Simulation summary

Ca3MoO6 (calcium molybdenum oxide) (space group R-3) by r2SCAN meta-GGA => effective mass of electrons 1.84 m_0
MgAuZn2Se4 (magnesium gold zinc selenide) (space group I-42m), (001)-plane biaxial strain: +1.2% by HSE06 hybrid DFT => V/N 24.7 Å³/atom
NbSb4 (niobium antimonide) (space group C2/c) by PET-OMat-S (machine-learned potential) => lowest q = 0 optical phonon frequency ν_opt (minus sign if imaginary) 49.61 cm⁻¹
Cu2O6SiSn (space group Pmm2), at the lattice parameters of Cu2SnGeO6 by HSEsol => theoretical band gap 2.59 eV